Calculated properties

Formula  Symmetry  Case  Theory  Theoretical bandgap energy [eV]  experimental value
LaYNb₂O₈  C2, no. 5  -  MS2  3.94  -
Y₃Sc₂InN₆  P2/m, no. 10  +1.5% axial strain along [100] at fixed cross-section  HSEsol  1.55  -
ordered In₀.₅Al₀.₅N  I4̄2d, no. 122  +3.6% biaxial (001) strain at constant perpendicular cell length  PBEsol+D3(BJ)  1.04  In0.5Al0.5N (alloy, wurtzite, P63mc): optical gap = 2.56 eV (film, sputtered on sapphire, degenerate n-type 10^20-10^21 cm-3, Burstein-Moss shifted)
ordered Sr₀.₅Ca₀.₅TiO₃  P4/mmm, no. 123  -  r2SCAN  2.22  -
As₂Se₅  Fdd2, no. 43  using the P₂Se₅ cell parameters  HSE03  0.88  -
In₄Ga₂Se₅S  -  2D sheet, -0.75% equibiaxial in-plane strain  PBE+D3  1.94  -
Pb3F5I  Cmc21  at 4.5 GPa  HSE06  4.11  -
Ti2CrMoAl12  P4/mmm  -  r2SCAN  0.00  -